DFT results

Q: What does HSE06 give for the Au-Cu-Hg compound AuCu2Hg [I-4m2]?
A: The electronic DOS in a window of about ±0.2 eV centered on the Fermi energy is 0.235 states/eV per atom and the mean Fermi velocity ⟨v_F⟩ is 14.62 10⁵ m/s.

Task: estimate the HSE06 result for LuAgO2 [P63/mmc].
Answer: V/N 15.9 A^3/atom

Q: What does MS-B86bl give for the V-W compound V3W5 [Im-3m]?
A: The calculated band gap is 0.00 eV.

Q: What does r²SCAN+D3(BJ) give for Cl4KOOs [C2/m] (+1.6% uniaxial strain parallel to [010])?
A: The V/N is 22.1 A^3/atom.

Q: What does HSE06 give for Ni4CrSe8 [F-43m] (remark: not the ground state; doubtful: the cells may be in different spin or electronic states, so their differences needn't come from the stated change)?
A: The E_f is -0.39 eV atom⁻¹.

Task: estimate the r²SCAN+D3(BJ) result for In3IrScSn2Y2 [Amm2].
Answer: E_f -0.74 eV atom⁻¹

Task: estimate the vdW-DF-cx result for C16H4I4N4 [P-1] (at 1.5 GPa).
Answer: calculated band gap 1.18 eV

Task: estimate the HSE06 result for Al6AsN3P2 [Pmm2] (under 4 GPa).
Answer: electronic DOS in a window of about ±0.4 eV centered on the Fermi energy 0.079 states/eV per atom

Task: estimate the LDA result for SSe5SnZr2 [P3m1] (remark: doubtful: the gap is so narrow that the bands may be inverted).
Answer: hole effective mass (harmonic mean over directions) 0.260 m0

Q: What does WC give for Mg3Se3TeZn [Pmm2]?
A: The calculated band gap is 1.52 eV.

Task: estimate the PBEsol result for the Co-Ni-Cu compound Co2NiCu4 [P1].
Answer: electronic DOS in a window of about ±0.2 eV centered on the Fermi energy 0.905 states/eV per atom, near-E_F spin polarization -62.05 % and maximum site-projected spin moment 1.548 μB

Q: What does evGW@r²SCAN give for hafnium oxide (HfO2) [Pa-3]?
A: The calculated lowest direct band-gap energy E_dir is 6.715 eV and the median optical transition energy is 11.42 eV.
When HfO2 (phase not stated) is measured, the smallest direct gap is 5.9 eV.